BaSr3Ti4O12 [P4/mmm] by r2SCAN => ε∞ (r2SCAN) 5.73
γ-In₂Se₃ by r2SCAN => ε∞ (r2SCAN) 6.55; vs observed: In2Se3 (phase not stated): electronic permittivity 9.53